Within r²SCAN, cubic Y-Mg-Cu compound YMgCu$_{4}$ (F-43m) is found to have a formation energy of -0.23 eV/atom. Si: silicon with 1 C, 2 O and 2 H added, structure 76d767 was studied in PBEsol, where its energy difference ΔE with respect to the starting configuration equals -0.27 eV. Within r2SCAN+rVV10, trigonal Sr$_{2}$SCl$_{2}$ (P-3m1) is found to have a net spin moment of 0.00 μ_B/atom. antifluorite sodium oxide (metal: Na) was studied in r²SCAN, where its reduction limit V$_{red}$ (vs. Na) equals 0.00 V, its Na capacity of the first reduction step equals 0 mAh/g, its oxidation potential vs. Na metal equals 1.68 V and its first-step Na extraction capacity equals 432 mAh/g. Within r2SCAN+rVV10, tetragonal strontium tin phosphide (SrSnP) (P4/nmm) is found to have an average volume per atom of 28.3 Å³ per atom. Within PBE, the CH$_{2}$-bridged dimer F–Si(O)–CH$_{2}$–Si–OH is found to have an E$_{strain}$ + E$_{steric}$ of 0.82 eV per dimer and an ionisation energy I of 5.53 eV. Within r2SCAN+rVV10, wolframite-type MgMoO4 (P2/c) is found to have a net spin moment of 0.00 μ_B/atom. Within r2SCAN+rVV10, trigonal zirconium niobium lead carbide (Zr$_{2}$Nb$_{2}$Pb$_{2}$C$_{3}$) (P-3m1) (treated as non-magnetic) is found to have a formation energy of -0.62 eV/atom.